Calculated properties

Formula  Symmetry  System  Method  (0/-) level relative to the valence band maximum [eV]  (0/-) level's depth below the conduction band minimum [eV]  (-/2-) level relative to the valence band maximum [eV]  (-/2-) level's depth below the conduction band minimum [eV]
Ag2Ga2SeS3  C2  Ag on Ga's site  HSE  0.44  1.59  1.12  0.91